At the LDA level, Na2BaSrB2O6 in Cm (remark: doubtful: it includes the strain energy of another functional's geometry) shows an energy of mixing ΔE_mix (reference states: NaBaBO3 and NaSrBO3, both in space group C2/m) of 5.748 meV per atom.